Calculated properties

ordered TaMo1.5W1.5 in Pmmm, orthorhombic, 1 + 1 superlattice; EAM (force field); shear modulus (VRH average): 119.1 GPa; Hill-averaged Young's modulus: 310.3 GPa; Hill-averaged Poisson ratio: 0.302; isotropic aggregate VP: 5.234 km s⁻¹; polycrystalline shear wave velocity: 2.785 km s⁻¹; Debye temperature derived from elastic moduli: 365.9 K